N12 run on Pd₂PtAg (P4/mmm, No. 123) (remark: without LO-TO splitting) finished: maximum zone-center phonon frequency (no LO-TO splitting) = 198 cm^-1
PET-MAD-S 1.6 (machine-learned potential) run on Ag2HgSiSe4 (I-42m) (remark: without LO-TO splitting) finished: maximum zone-center phonon frequency (no LO-TO splitting) = 396 cm^-1